DFT results

Mo(NMe2)4 adsorbed on amorphous SiO2 with 4.1 Si-CH3 per nm², non-dissociative adsorption, θ = 0.69 nm⁻² by r2SCAN+rVV10 (remark: not checked against measurements; one small patch, and a learned potential made the glass) → energy of adsorption, negative when adsorption is favorable -0.67 eV
a-Al2O3 with an OH site density of 7.2 sites/nm², reaction O-H* + Ti(NMe2)4 → O-Ti(NMe2)3* + HNMe2 (Ti(NMe2)4 = tetrakis(dimethylamido)titanium), 10 Pa gas pressure, 1.11 nm² cell by transition-state theory on optB88-vdW//r2SCAN+rVV10 (remark: r2SCAN+rVV10 missed its lab check on sticking probabilities; one patch of a glass that a learned potential made; other bonds change too; the slab has a lower form) → log10 of the net rate per site in s⁻¹ at 150 °C, ignoring competing reactions 4.2, log10 of the net rate per site in s⁻¹ at 250 °C, ignoring competing reactions 4.2, log10 of the net rate per site in s⁻¹ at 350 °C, ignoring competing reactions 3.5, log10 of the net rate per site in s⁻¹ at 450 °C, ignoring competing reactions 2.2
the reaction HN(CH3)2* → N(CH3)2* + H* on Al-terminated γ-TiAl(110) by harmonic transition-state theory on r2SCAN+rVV10//rev-vdW-DF2 (remark: the same calculation in rev-vdW-DF2 missed its lab check on barriers; the slab's lower magnetic state isn't used) → base-10 logarithm of the forward reaction rate constant in s⁻¹ at 200 °C 3.0, base-10 logarithm of the forward reaction rate constant in s⁻¹ at 300 °C 4.8, base-10 logarithm of the forward reaction rate constant in s⁻¹ at 400 °C 6.1, log₁₀(k_−1/s⁻¹), reverse step, per site with θ = 1 for each reacting adsorbate, T = 300 °C 1.2, log10 of the reaction probability per incident gas molecule at 300 °C -1.7
gas-phase dissociation ZrCpF2 → ZrF2 + Cp by B2GP-PLYP-D3(BJ)//ωB97X-D3(BJ) (remark: not checked against measurements; a ground state's spin is unsure) → ΔE_diss(0 K) 4.80 eV
reaction RuO2(OH)2⁺(g) → RuO2(OH)⁺(g) + OH(g) by ωB97M-V//ωB97X-D3(BJ) (remark: not checked against measurements) → dissociation energy at 0 K 2.57 eV
amorphous HfO2 with 6.7 OH per nm², reaction O-H* + MoO2Cl2 → O-MoO2Cl* + HCl at a full inhibitor layer of trimethoxy(propyl)silane (bound by Si(nPr)(OMe)3 + H* → SiC5H13O2* + CH4O; 2.5 per nm²), 1.19 nm² cell, gas at 10 Pa by transition-state theory on HSE06-D3(BJ)//r2SCAN+rVV10 (remark: not checked against measurements; from a constrained structure, not a true saddle; one patch of a glass that a learned potential made; other bonds change too; with estimated vibrations) → log10 of the net rate per site in s⁻¹ at 250 °C, ignoring competing reactions -7.1, log10 of the net rate per site in s⁻¹ at 400 °C, ignoring competing reactions -5.7, log10 of the net rate per site in s⁻¹ at 550 °C, ignoring competing reactions -4.8
3C-SiC, La substituting for C, defect charge +3, La in a relaxed off-site position, scattering by free carriers excluded, 1e20 defects per cm³ by PBEsol (partly with r2SCAN force constants) + T-matrix and Boltzmann transport (remark: the same calculation in r2SCAN missed its lab check on dopants that give free carriers; the defect's scattering is probably a little low; may not be converged in the phonon mesh; from a small supercell, whose images affect the defect strongly) → reduction in lattice thermal conductivity at 300 K 75 %, defect contribution to the thermal resistivity at 300 K 6.3 m K/kW
the reaction CH3CH2CH* → CH3CH2C* + H* on Ru(0001) by rev-vdW-DF2 → r(C···H) of the scissile bond in the transition structure 1.44 Å, absolute value of the transition-state imaginary frequency, frozen slab 477 cm⁻¹, net QTAIM charge on the adsorbate in the transition state -0.39 e, ZPE(TS) − ZPE(reactant state) -0.06 eV
pristine platinum (111) surface, one impact of a neutral 6.8 eV Xe atom, incident at 30° from the normal, on a line that passes 0.41 Å from Pt at the top and 0.81 Å from Pt 2.3 Å below the top, slab at 0 K, at the moment of the greatest force on the projectile by DFT-r2SCAN (remark: not checked against measurements; one trajectory, not a mean) → potential energy U, with U = 0 for the slab at rest and the projectile infinitely far away 4.33 eV
InGaZnO4 (P2/m), N on O's site next to interstitial F, with its cations ordered, in its lowest form at each charge by DFT-HSE06 (remark: the pair may not be bound; the supercell may bias an open shell's anisotropy; not checked against measurements) → strain derivative of the defect formation energy, dE_f/dε, for biaxial tension in the (001) plane, q = -1, EF at the VBM -186 meV/%, formation energy strain slope, uniaxial tension ∥ [100], q = -1, EF − E_VBM = 0 -36 meV/%
W self-diffusion along the Σ19 (116)[1-10] symmetric tilt grain boundary in bcc W by DFT-r2SCAN (remark: this method missed its lab check; may depend on the cell's width) → minimum activation energy over directions, referenced to bulk diffusion -3.70 eV
the reaction CH2C(CH)CH* → CH2C(C)CH* + H* on Ru/Si-terminated CsCl-type RuSi(110) by rev-vdW-DF2 (remark: not checked against measurements) → reaction energy for separately adsorbed reactants and products 0.33 eV